Calculated properties

## SrCaSn2Te4 (space group P2/m)
GGA-PBEsol results
remark: doubtful
average electronic part of the relative permittivity: 12.12
isotropically averaged refractive index n(λ → ∞): 3.482

## CaGaTaO5 (space group C2/c, #15)
HLE16 results
average electronic part of the relative permittivity: 3.804
isotropically averaged refractive index n(λ → ∞): 1.950

## Ag2SiSe3 (space group Cmc2_1, #36)
GGA-PBEsol results
remark: doubtful
average electronic part of the relative permittivity: 9.636
isotropically averaged refractive index n(λ → ∞): 3.104

## CsLaTe2O8 (space group P-3m1)
r2SCAN meta-GGA results
average electronic part of the relative permittivity: 2.653
isotropically averaged refractive index n(λ → ∞): 1.629
signed birefringence (n_ε − n_ω): -0.022

## Mg2Zn4Se5Te (space group P3, #143)
r2SCAN meta-GGA results
average electronic part of the relative permittivity: 5.768
isotropically averaged refractive index n(λ → ∞): 2.402
signed birefringence (n_ε − n_ω): -0.007

## CuAl2S3Br (space group Cm, #8)
GGA-PBEsol results
average electronic part of the relative permittivity: 5.505
isotropically averaged refractive index n(λ → ∞): 2.346

## CaCdBr2 (space group R-3m, #166)
GGA-PBEsol results
average electronic part of the relative permittivity: 4.247
isotropically averaged refractive index n(λ → ∞): 2.061
signed birefringence (n_ε − n_ω): -0.348

## ordered Mg0.2Zn0.8Se0.6Te0.4 (space group Cm, #8), +2% biaxial strain in the (001) plane
GGA-PBEsol results
remark: doubtful
average electronic part of the relative permittivity: 7.544
isotropically averaged refractive index n(λ → ∞): 2.747